Compound  Case  Theory  Remark  Result
AsH3 adsorbed on bare monoclinic ZrO2(-111)  coverage 0.75 per nm², intact  ωB97M-V//r2SCAN+rVV10  not checked against measurements  E_ads (negative for stable adsorption) -0.63 eV
EtOH adsorbed on 4H-SiC(0001), with one H on each top Si atom  coverage 1.02 × 10¹⁴ cm⁻², molecular state  rev-vdW-DF2//r2SCAN+rVV10  not checked against measurements  E_ads (negative for stable adsorption) -0.21 eV
GeH4 adsorbed at the bare (010) face of β-Ga2O3  coverage 0.73 × 10¹⁴ cm⁻², molecular state  rev-vdW-DF2//r2SCAN+rVV10  not checked against measurements; the surface is metastable, as it has a lower form; at best metastable, as a reacted form is lower in r2SCAN+rVV10  E_ads (negative for stable adsorption) -0.57 eV
Si-terminated HfSi(210) (lattice constants b < c < a) with adsorbed SiBr2Cl2  -  optB88-vdW//rev-vdW-DF2  the same calculation in rev-vdW-DF2 missed its lab check  adsorption energy (negative values indicate binding) -0.92 eV; reaction energy of formation from gaseous HCl, SiH4, HBr and H2 -4.08 eV
ZnEt2 adsorbed on hydroxylated hexagonal La2O3(0001), with 10.0 OH per nm²  coverage 0.83 per nm², intact  r2SCAN+rVV10  not checked against measurements; one of several forms of this termination; the surface is metastable, as it has a lower form  E_ads (negative for stable adsorption) -1.28 eV
SiH2Cl2 adsorbed on amorphous Al2O3 with 7.2 OH per nm²  coverage 0.90 per nm², intact  ωB97M-V//r2SCAN+rVV10  not checked against measurements; one small patch, and a learned potential made the glass; the surface is metastable, as it has a lower form; a bond of the surface opens  E_ads (negative for stable adsorption) -1.15 eV
SiH3(NiPr2) on clean monoclinic HfO2(-111)  coverage 0.76 × 10¹⁴ cm⁻², molecular state  r2SCAN+rVV10  not checked against measurements; at best metastable, as a reacted form is lower in r2SCAN+rVV10  E_ads (negative for stable adsorption) -1.37 eV
H2O adsorbed on AlN(10-10), with one F on each top Al and one H on each top N  coverage 1.08 × 10¹⁴ cm⁻², molecular state  HSE06-D3//r2SCAN+rVV10  not checked against measurements  E_ads (negative for stable adsorption) -0.63 eV
Rh(acac)(cod) adsorbed on Rh(111)  acac: acetylacetonate, cod: 1,5-cyclooctadiene  RPBE//rev-vdW-DF2  the same calculation in rev-vdW-DF2 missed its lab check  adsorption energy (negative values indicate binding) 0.50 eV; formation energy w.r.t. Rh(s) + CH4(g) + H2O(g) + H2(g) 16.17 eV
AlMe2Cl adsorbed on bare C54-TiSi2(001)  coverage 0.64 × 10¹⁴ cm⁻², molecular state  r2SCAN+rVV10  not checked against measurements; the thin slab distorts; counts from the monomer, though the vapour can be largely dimers; the surface is metastable, as it has a lower form; at best metastable, as a reacted form is lower in r2SCAN+rVV10  E_ads (negative for stable adsorption) -2.20 eV
SiMe4 adsorbed on bare Si0.5Ge0.5(100), with buckled dimers (p(2×2))  coverage 0.82 × 10¹⁴ cm⁻², molecular state  ωB97M-V//r2SCAN+rVV10  the same calculation in r2SCAN+rVV10 missed its lab check; one random arrangement of the alloy  E_ads (negative for stable adsorption) -0.62 eV
SiCl3CH3 on Si-terminated tetragonal WSi2(112)  -  r2SCAN+rVV10//rev-vdW-DF2  the same calculation in rev-vdW-DF2 missed its lab check  adsorption energy (negative values indicate binding) -0.46 eV; reaction energy of formation from gaseous CH4, SiH4, HCl and H2 -2.95 eV
HI adsorbed on Si(100)-(2×1), with one Cl on each dimer atom  coverage 0.85 per nm², intact  HSE06-D3//r2SCAN+rVV10  not checked against measurements  E_ads (negative for stable adsorption) -0.22 eV
AlCl adsorbed on the O-precovered (10.7 nm⁻²), Al/Ni-terminated NiAl(110) surface  0.94 nm² surface supercell  RPBE//rev-vdW-DF2  the same calculation in rev-vdW-DF2 missed its lab check on clean surfaces  adsorption energy (negative values indicate binding) -3.36 eV; weakening of adsorption relative to the clean surface (positive if weaker) -1.35 eV
ZnEt2 adsorbed on GaN(0001), with NH2 on three in four of the top Ga atoms and NH3 on the rest  coverage 0.95 × 10¹⁴ cm⁻², molecular state  rev-vdW-DF2//r2SCAN+rVV10  not checked against measurements; the slab has an unscreened polarization field  E_ads (negative for stable adsorption) -0.44 eV
N2 adsorbed on Ir(111) precovered with 13.6 F per nm²  1.03 nm² cell  RPBE//rev-vdW-DF2  the same calculation in rev-vdW-DF2 missed its lab check on clean surfaces  adsorption energy (negative values indicate binding) -0.29 eV; weakening of adsorption relative to the clean surface (positive if weaker) -0.11 eV
Ru(dmpd)2 adsorbed on Ru(0001) precovered with 7.5 NH per nm²  1.59 nm² cell, dmpd: 2,4-dimethylpentadienyl  RPBE//rev-vdW-DF2  the same calculation in rev-vdW-DF2 missed its lab check on clean surfaces  adsorption energy (negative values indicate binding) 1.38 eV
H2 adsorbate on hydroxylated hexagonal wurtzite ZnO(10-10) with surface densities of 3.0 nm⁻² terminal OH, 3.0 nm⁻² bridging OH and 3.0 nm⁻² H2O  coverage 0.75 × 10¹⁴ cm⁻², molecular state  RPBE-D3//r2SCAN+rVV10  not checked against measurements  E_ads (negative for stable adsorption) -0.12 eV
HCl adsorbed on diamond(100)-(2×1), with one H on each dimer atom  coverage 0.99 per nm², intact  rev-vdW-DF2//r2SCAN+rVV10  not checked against measurements  E_ads (negative for stable adsorption) -0.14 eV
SiH4 on Ni/Si-terminated NiSi(111) with preadsorbed Cp (1.9 nm⁻²)  1.54 nm² surface supercell  rev-vdW-DF2  this method missed its lab check on clean surfaces  adsorption energy (negative values indicate binding) -0.27 eV
WBr5 adsorbed on the W (110) facet  -  optB88-vdW//rev-vdW-DF2  the same calculation in rev-vdW-DF2 missed its lab check; some starts fell apart, so it may be short-lived  adsorption energy (negative values indicate binding) -5.93 eV; formation energy relative to W(s), HBr(g) and H2(g) -7.24 eV
WO2Cl2 adsorbed on α-cristobalite SiO2(101) with 4.9 × 10¹⁴ single silanols per cm²  coverage 0.61 × 10¹⁴ cm⁻², molecular state  RPBE-D3//r2SCAN+rVV10  the same calculation in r2SCAN+rVV10 missed its lab check  E_ads (negative for stable adsorption) -0.68 eV
Ta(CH3O)5 adsorbed on the Al-terminated Al3Ta(110) surface  -  rev-vdW-DF2  this method missed its lab check; some starts fell apart, so it may be short-lived  adsorption energy (negative values indicate binding) -3.40 eV; formation energy w.r.t. Ta(s) + CH4(g) + H2O(g) + H2(g) -1.39 eV
TiCl4 adsorbed on Co(0001), with a full layer of H in fcc hollows  coverage 1.19 per nm², intact  rev-vdW-DF2  not checked against measurements  E_ads (negative for stable adsorption) -0.41 eV
CH4 on beta-Si3N4 (0001) having 6.0 OH/nm² plus 6.0 NH/nm²  coverage 0.67 × 10¹⁴ cm⁻², molecular state  rev-vdW-DF2//r2SCAN+rVV10  not checked against measurements; the surface is metastable, as it has a lower form  E_ads (negative for stable adsorption) -0.12 eV
atomically adsorbed fluorine on C-covered RuAl(100) (Al-terminated, initial C coverage 7.4 per nm²)  1.07 nm² surface supercell  RPBE//rev-vdW-DF2  the same calculation in rev-vdW-DF2 missed its lab check on clean surfaces; the surface itself rearranges; the layer rearranges into a lower form than its reference; the layer has a lower arrangement that the search missed; the search may have missed a lower arrangement of the layer  adsorption energy (negative values indicate binding) -5.42 eV; weakening of adsorption relative to the clean surface (positive if weaker) 0.14 eV
SiBrI3 adsorbed on the Si-terminated NbSi2(10-12) surface  -  rev-vdW-DF2  this method missed its lab check  adsorption energy (negative values indicate binding) -0.89 eV; reaction energy of formation from gaseous HBr, SiH4, HI and H2 -3.63 eV
O2 on bare CoSi2(111) terminated by a Si-Co-Si trilayer  coverage 0.91 × 10¹⁴ cm⁻², molecular state  r2SCAN+rVV10  not checked against measurements; at best metastable, as a reacted form is lower in r2SCAN+rVV10; a bond of the surface opens  E_ads (negative for stable adsorption) -2.20 eV
MoCl4 adsorbed on Mo(110) precovered with 10.7 Si per nm²  1.12 nm² cell  r2SCAN+rVV10//rev-vdW-DF2  the same calculation in rev-vdW-DF2 missed its lab check on clean surfaces  adsorption energy (negative values indicate binding) -2.47 eV
SiCl4 adsorbed on fluorinated anatase TiO2(001), with 4.7 terminal F per nm²  coverage 0.78 × 10¹⁴ cm⁻², molecular state  ωB97M-V//r2SCAN+rVV10  not checked against measurements; the real surface's reconstruction is left out  E_ads (negative for stable adsorption) -1.01 eV
HCl* on Si-terminated tetragonal MoSi2(112) with N* preadsorbed at 9.7 nm⁻²  1.24 nm² surface supercell  r2SCAN+rVV10//rev-vdW-DF2  the same calculation in rev-vdW-DF2 missed its lab check on clean surfaces; the surface itself rearranges; an adsorbed state may be short-lived; only a state on top of the layer, and a chemisorbed one may have been missed; the layer has a lower arrangement that the search missed; may include a further rebuilding of the surface  adsorption energy (negative values indicate binding) -0.39 eV
Al(CH3)Br2 on Al-terminated gamma-TiAl(110)  -  RPBE//rev-vdW-DF2  the same calculation in rev-vdW-DF2 missed its lab check; some starts fell apart, so it may be short-lived  adsorption energy (negative values indicate binding) -0.99 eV; formation energy w.r.t. Al(s) + HBr(g) + CH4(g) + H2(g) -2.41 eV